Computed values

Al6PAs5 (space group C222, orthorhombic), neutral missing Al atom (next to 4 As), vs. pure elements, 48 atoms/cell | r2SCAN+D3(BJ) (remark: doubtful: it includes the strain energy of another functional's geometry) | formation energy: 4.70 eV
AgRhTe4 (space group P2/m, monoclinic), Cd-for-Ag substitution, site fraction 1/4 | optPBE-vdW (remark: doubtful: it includes the strain energy of another functional's geometry) | substitution energy: -0.27 eV
SnZnCs2Te4 (space group I-42m, tetragonal) | OFR2 | hole mass (harmonic mean over directions): 0.591 m_e
AlCrF6 (space group R-3, rhombohedral), (11-20) face, thickness t = 7.4 Å | r2SCAN+rVV10 | electron affinity: 6.28 eV
SnInPd4Ca2, (10-10)-cut slab, ≈8 Å thick, Ca → Sr substitution at the outermost Ca sites | HSE12s | work function: 3.08 eV
Sn2CaTe3 (space group P-3m1, trigonal), (10-10) face, thickness t = 15.4 Å | WC | electron affinity: 4.10 eV
europium orthoniobate (EuNbO4) (space group C2/c, monoclinic) | PBEsol | density of states within about 0.4 eV of the Fermi level: 1.049 states/eV per atom | spin polarisation near the Fermi level: 99.80 % | largest spin moment on one atom: 6.030 μB
YTaN2 (space group R-3m), La substituting for Y, 1 in 7 | OFR2 | density of states within about 0.4 eV of the Fermi level: 0.340 states/eV per atom
BaKSb (space group F-43m, cubic), (110) face, thickness t = 11.5 Å | PBEsol | ionization potential: 3.05 eV
As2OS2 (space group P1, triclinic), neutral As self-interstitial, vs. pure elements, 30 atoms/cell | r2SCAN+rVV10 | formation energy: 1.96 eV
titanium aluminium carbide 312 MAX phase, Pb-for-Ti substitution (6-fold site), site fraction 1/24 | r2SCAN+SOC | substitution energy: 8.99 eV
Zn2Pd9Pt (space group P4/mmm, tetragonal), neutral antisite Pt on the Zn sublattice, vs. pure elements, 48 atoms/cell | PBEsol | formation energy: 1.08 eV